r²SCAN predicts that an O atom (bonded to 1 Ga and 3 Zn; 3.13 Å from the defect) at an O vacancy holding one H (charge -1; as H on metal; the missing O was bonded to 2 Ga and 1 Zn; nearest metals Ga at 1.2 Å, Ga at 1.8 Å, Zn at 2.1 Å, Ga at 3.4 Å and Ga at 3.7 Å) in amorphous Ga-Zn oxide (Ga:Zn = 1:1) (remark: such values missed their lab check; a learned potential made the glass; metals trap two of the electrons) has a C_Q(¹⁷O) of 2.34 MHz and a η (EFG) of 0.16. HSE06 on r²SCAN geometries gives an O atom (bonded to 1 In and 3 Zn at 1.92 to 2.22 Å) in amorphous In-Zn oxide (In:Zn = 1:2) (defect-free, quenched sample 6) (remark: such values missed their lab check; a learned potential made the glass) a C_Q(¹⁷O) of -2.08 MHz. HSE06 on r²SCAN geometries predicts that an O atom (bonded to 2 Ga and 1 Zn at 1.82 to 1.98 Å) in amorphous In-Ga-Zn oxide (In:Ga:Zn = 1:3:2) (defect-free, quenched sample 8) (remark: such values missed their lab check; a learned potential made the glass) has a C_Q(¹⁷O) of 5.64 MHz. LAK on r²SCAN geometries predicts that an O atom (bonded to 2 In, 1 Ga and 1 Zn; to 1 In, 1 Ga and 1 Zn without the defect; 3.67 Å from the defect) at an O vacancy with one H 3.5 Å away (charge -1; as H on metal; the missing O was bonded to 1 In and 3 Zn; the metals nearest to the vacant site are In at 1.6 Å, In at 1.8 Å, Zn at 2.0 Å, Zn at 3.6 Å and In at 3.9 Å) in amorphous InGaZnO4 (cooled at 270 K/ps) (remark: such values missed their lab check; a learned potential made the glass; metals trap two of the electrons, and in HSE06 such forms are almost never as stable as charge +1; includes a lasting rearrangement of the glass) has a C_Q(¹⁷O) of 3.78 MHz. HSE06 on r²SCAN geometries predicts that an O atom (bonded to 1 Ga and 3 Zn at 1.93 to 2.06 Å) in amorphous Ga-Zn-O with Ga:Zn = 1:2 (defect-free, quenched sample 4) (remark: such values missed their lab check; a learned potential made the glass) has a C_Q(¹⁷O) of -2.01 MHz. HSE06 on r²SCAN geometries predicts that an O atom (bonded to 1 Ga and 2 Zn; 3.00 Å from the defect) at interstitial H (charge -1; as a hydroxyl; nearest metals Ga at 2.5 Å, Zn at 2.5 Å, Zn at 2.5 Å, Ga at 3.0 Å and Ga at 3.0 Å) in amorphous Ga-Zn oxide (Ga:Zn = 2:1) (remark: such values missed their lab check; a learned potential made the glass; metals trap two of the electrons; includes a lasting rearrangement of the glass) has a C_Q(¹⁷O) of -4.50 MHz. r²SCAN predicts that an O atom (bonded to 3 Ga; 2.98 Å from the defect) at an O vacancy (charge +2; the missing O was bonded to 3 Ga; nearest metals Ga at 1.6 Å, Ga at 2.1 Å, Ga at 2.2 Å, Ga at 3.1 Å and Ga at 3.3 Å) in Ga2O3 with an amorphous structure (remark: such values missed their lab check; a learned potential made the glass; includes a lasting rearrangement of the glass) has a C_Q(¹⁷O) of 5.81 MHz and a η (EFG) of 0.29. HSE06 on r²SCAN geometries gives an O atom (bonded to 2 Ga and 1 Zn; 2.62 Å from the defect) at interstitial H (charge -1; as a hydroxyl; nearest metals Ga at 2.6 Å, Ga at 2.6 Å, Ga at 2.8 Å, Ga at 3.4 Å and Zn at 3.4 Å) in amorphous indium gallium zinc oxide with an atomic ratio of In:Ga:Zn = 2:3:1 (remark: such values missed their lab check; a learned potential made the glass; it may ionize in a larger cell; metals trap two of the electrons, and in HSE06 such forms are almost never as stable as charge +1) a C_Q(¹⁷O) of 4.59 MHz. r²SCAN predicts that an O atom (bonded to 4 In at 2.08 to 2.40 Å) in amorphous In-Zn-O with In:Zn = 2:1 (defect-free, quenched sample 3) (remark: such values missed their lab check; a learned potential made the glass) has a C_Q(¹⁷O) of 2.11 MHz and a η (EFG) of 0.52. r²SCAN gives an O atom (bonded to 4 In; 2.78 Å from the defect) at interstitial H (charge +1; as a hydroxyl; nearest metals Zn at 2.5 Å, In at 2.7 Å, In at 2.8 Å, In at 2.8 Å and In at 3.4 Å) in amorphous In-Ga-Zn oxide (In:Ga:Zn = 10:1:1) (remark: such values missed their lab check; a learned potential made the glass) a C_Q(¹⁷O) of 3.15 MHz and a η (EFG) of 0.20. r²SCAN gives an O atom (bonded to 3 In; 3.23 Å from the defect) at an O vacancy (charge 0; the missing O was bonded to 3 In; nearest metals In at 1.9 Å, In at 2.0 Å, In at 2.3 Å, In at 2.5 Å and In at 3.4 Å) in In2O3 with an amorphous structure (remark: such values missed their lab check; a learned potential made the glass; it may ionize in a larger cell; includes a lasting rearrangement of the glass) a C_Q(¹⁷O) of 4.00 MHz and a η (EFG) of 0.59. HSE06 on r²SCAN geometries predicts that an O atom (bonded to 2 In and 1 Ga; 2.86 Å from the defect) at an O vacancy holding two H (charge 0; as two H on metals; the missing O was bonded to 3 In and 1 Zn; nearest metals In at 2.0 Å, In at 2.1 Å, Zn at 2.5 Å, In at 2.6 Å and Zn at 3.2 Å) in amorphous indium gallium zinc oxide with an atomic ratio of In:Ga:Zn = 2:1:3 (remark: such values missed their lab check; a learned potential made the glass) has a C_Q(¹⁷O) of 4.64 MHz.